First-principles data

Sr4Bi2O [I4/mmm, tetragonal]
functional: r2SCANh
calculated band-gap energy: 1.73 eV

CdO [P4/nmm]
functional: r2SCAN+rVV10
calculated band-gap energy: 0.00 eV
measured: CdO (Fm-3m): optical gap = 2.1 eV (mostly optical gaps, may exceed electronic gap)

Ag2Al2SeS3 [C2, monoclinic], +3% biaxial strain in the (001) plane
functional: LDA
calculated band-gap energy: 1.36 eV

SiC [Pmm2], +1.5% biaxial strain in the (100) plane
functional: PBEsol
calculated band-gap energy: 0.00 eV
measured: unstrained SiC (4H, P63mc): band gap = 3.26 eV (indirect)